[BEEF-vdW on rev-vdW-DF2 geometries] uncoated NiAl(110) substrate, ordered monolayer of the thiol C6H5F9S (R-SH → RS* + ½ H2, R = 1H,1H,2H,2H-perfluorohexyl), areal density 2.89 nm⁻², 1-molecule supercell (remark: this kind of calculation missed its lab check; such changes were mostly too negative): Φ_coated − Φ_uncoated = -0.02 eV
[rev-vdW-DF2] clean α-Al2O3(1-102) surface, ordered monolayer of the amine C4H11N (R-NH2 → RNH2*, R = butyl), areal density 4.11 nm⁻², 1-molecule supercell (remark: this kind of calculation missed its lab check; such changes were mostly too negative): work function change upon coating (vacuum level shift, no band bending) = -2.22 eV
[r²SCAN+rVV10 on rev-vdW-DF2 geometries] uncoated GaN(10-10) substrate, ordered monolayer of the carboxylic acid C12H24O2 (R-COOH → RCOO* + H*, R = undecyl, H* on a surface anion), areal density 4.06 nm⁻², 2-molecule supercell (remark: this kind of calculation missed its lab check; such changes were mostly too negative): work function change upon coating (vacuum level shift, no band bending) = -0.79 eV
[optB88-vdW on rev-vdW-DF2 geometries] bare Pt(111), ordered monolayer of the thiol C11H25NS (R-SH → RS* + ½ H2, R = 11-aminoundecyl), 4.28 molecules per nm², 2 per cell (remark: this kind of calculation missed its lab check; such changes were mostly too negative; noisy by about 0.05 eV): Φ_coated − Φ_uncoated = -2.46 eV
[BEEF-vdW on rev-vdW-DF2 geometries] clean nickel (111) surface, ordered monolayer of the phosphonic acid C8H19O3P (R-PO(OH)2 → RPO3* + H2, R = octyl), areal density 4.81 nm⁻², 1-molecule supercell (remark: this kind of calculation missed its lab check; such changes were mostly too negative): Φ_coated − Φ_uncoated = -0.98 eV
[r²SCAN+rVV10 on rev-vdW-DF2 geometries] bare wurtzite ZnO(10-10), ordered monolayer of the thiol C11H24S (R-SH → RS* + H*, R = undecyl, H* on a surface anion), areal density 3.98 nm⁻², 2-molecule supercell (remark: this kind of calculation missed its lab check; such changes were mostly too negative): work function change upon coating (vacuum level shift, no band bending) = -0.70 eV
[r²SCAN+rVV10 on rev-vdW-DF2 geometries] clean rhodium (111) surface, ordered monolayer of the phosphonic acid C18H39O3P (R-PO(OH)2 → RPO3* + H2, R = octadecyl), areal density 4.6 nm⁻², 2-molecule supercell (remark: this kind of calculation missed its lab check; such changes were mostly too negative): Φ_coated − Φ_uncoated = -0.92 eV
[BEEF-vdW on rev-vdW-DF2 geometries] unpassivated (110) face of rutile-structured TiO2, ordered monolayer of the thiol C10H5F17S (R-SH → RS* + H*, R = 1H,1H,2H,2H-perfluorodecyl, H* on a surface anion), areal density 2.61 nm⁻², 1-molecule supercell (remark: this kind of calculation missed its lab check; sensitive to the slab's thickness; such changes were mostly too negative): work function change upon coating (vacuum level shift, no band bending) = 0.30 eV
[rev-vdW-DF2] bare rutile SnO2(110), ordered monolayer of the thiol C11H22S (R-SH → RS* + H*, R = undec-10-enyl, H* on a surface anion), 4.66 molecules per nm², 2 per cell (remark: this kind of calculation missed its lab check; sensitive to the slab's thickness; such changes were mostly too negative; may be far off, as the layer closes the slab's gap): work function change upon coating (vacuum level shift, no band bending) = -2.36 eV
[BEEF-vdW on rev-vdW-DF2 geometries] bare β-Ga2O3(010), ordered monolayer of the sulfonic acid C18H38O3S (R-SO3H → RSO3* + H*, R = octadecyl, H* on a surface anion), 1.46 molecules per nm², 1 per cell (remark: this kind of calculation missed its lab check; such changes were mostly too negative): work function change upon coating (vacuum level shift, no band bending) = -0.68 eV
[rev-vdW-DF2] bare W(110), ordered monolayer of the thiol C11H25NS (R-SH → RS* + ½ H2, R = 11-aminoundecyl), 3.54 molecules per nm², 1 per cell (remark: this kind of calculation missed its lab check; such changes were mostly too negative): Φ_coated − Φ_uncoated = -2.53 eV
[r²SCAN+rVV10 on rev-vdW-DF2 geometries] uncoated TiC(100) substrate, ordered monolayer of the carboxylic acid C7H6O2 (R-COOH → RCOO* + ½ H2, R = phenyl), areal density 3.57 nm⁻², 1-molecule supercell (remark: this kind of calculation missed its lab check; such changes were mostly too negative): Φ_coated − Φ_uncoated = -0.76 eV
[r²SCAN+rVV10 on rev-vdW-DF2 geometries] clean silver (111) surface, ordered monolayer of the amine C10H6F17N (R-NH2 → RNH2*, R = 1H,1H,2H,2H-perfluorodecyl), areal density 3.47 nm⁻², 1-molecule supercell (remark: this kind of calculation missed its lab check; such changes were mostly too negative): Φ_coated − Φ_uncoated = -1.18 eV
[BEEF-vdW on rev-vdW-DF2 geometries] clean palladium (111) surface, ordered monolayer of the thiol C6H6S (R-SH → RS* + ½ H2, R = phenyl), areal density 3.81 nm⁻², 2-molecule supercell (remark: this kind of calculation missed its lab check; r2SCAN+rVV10's magnetism here may be an artefact; such changes were mostly too negative): Φ_coated − Φ_uncoated = -1.44 eV
[BEEF-vdW on rev-vdW-DF2 geometries] clean gold (111) surface, ordered monolayer of the sulfonic acid C10H5F17O3S (R-SO3H → RSO3* + ½ H2, R = 1H,1H,2H,2H-perfluorodecyl), areal density 3.43 nm⁻², 1-molecule supercell (remark: this kind of calculation missed its lab check; such changes were mostly too negative; without the herringbone reconstruction): Φ_coated − Φ_uncoated = 1.53 eV
[rev-vdW-DF2] bare Co(0001), ordered monolayer of the phosphonic acid C11H26NO3P (R-PO(OH)2 → RPO3H* + ½ H2, R = 11-aminoundecyl), 3.81 molecules per nm², 1 per cell (remark: this kind of calculation missed its lab check; such changes were mostly too negative): Φ_coated − Φ_uncoated = -2.45 eV
[rev-vdW-DF2] bare ZrN(100), ordered monolayer of the phosphonic acid C12H27O3P (R-PO(OH)2 → RPO3H* + ½ H2, R = dodecyl), 3.18 molecules per nm², 1 per cell (remark: this kind of calculation missed its lab check; such changes were mostly too negative): Φ_coated − Φ_uncoated = 0.17 eV
[optB88-vdW on rev-vdW-DF2 geometries] clean θ-TaN(0001) (Ta-terminated), ordered monolayer of the carboxylic acid C13H26O2 (R-COOH → RCOO* + ½ H2, R = dodecyl), areal density 5.38 nm⁻², 2-molecule supercell (remark: this kind of calculation missed its lab check; such changes were mostly too negative; noisy by about 0.05 eV; a carboxylate has bent over, and binds through its carbon too): Φ_coated − Φ_uncoated = -1.63 eV
[rev-vdW-DF2] bare tetragonal W2N(001), of the β-Mo2N type, ordered monolayer of the carboxylic acid C5H10O2 (R-COOH → RCOO* + ½ H2, R = butyl), areal density 3.64 nm⁻², 2-molecule supercell (remark: this kind of calculation missed its lab check; such changes were mostly too negative): Φ_coated − Φ_uncoated = -1.45 eV
[r²SCAN+rVV10 on rev-vdW-DF2 geometries] clean copper (110) surface, ordered monolayer of the amine C6H7N (R-NH2 → RNH2*, R = phenyl), areal density 3.72 nm⁻², 1-molecule supercell (remark: this kind of calculation missed its lab check; such changes were mostly too negative; a thicker slab binds a little more weakly): Φ_coated − Φ_uncoated = -1.63 eV
[optB88-vdW on rev-vdW-DF2 geometries] clean aluminum (111) surface, ordered monolayer of the carboxylic acid C9H18O2 (R-COOH → RCOO* + ½ H2, R = octyl), areal density 3.63 nm⁻², 1-molecule supercell (remark: this kind of calculation missed its lab check; such changes were mostly too negative; noisy by about 0.05 eV; a thicker slab binds a little more weakly): Φ_coated − Φ_uncoated = -1.46 eV
[r²SCAN+rVV10 on rev-vdW-DF2 geometries] clean iridium (111) surface, ordered monolayer of the thiol C12H10S (R-SH → RS* + ½ H2, R = biphenyl-4-yl), areal density 3.93 nm⁻², 2-molecule supercell (remark: this kind of calculation missed its lab check; such changes were mostly too negative): Φ_coated − Φ_uncoated = -1.97 eV
[optB88-vdW on rev-vdW-DF2 geometries] bare TiN(100), ordered monolayer of the amine C4H11N (R-NH2 → RNH2*, R = butyl), 3.74 molecules per nm², 1 per cell (remark: this kind of calculation missed its lab check; such changes were mostly too negative; noisy by about 0.05 eV; its size may be too small, as electrons can leak through the layer): Φ_coated − Φ_uncoated = -1.53 eV
[BEEF-vdW on rev-vdW-DF2 geometries] uncoated RuAl(110) substrate, ordered monolayer of the alkyne C20H38 (R-C≡CH → RCC* + ½ H2, R = octadecyl), areal density 3.19 nm⁻², 2-molecule supercell (remark: this kind of calculation missed its lab check; r2SCAN+rVV10's magnetism here may be an artefact; such changes were mostly too negative): Φ_coated − Φ_uncoated = -1.03 eV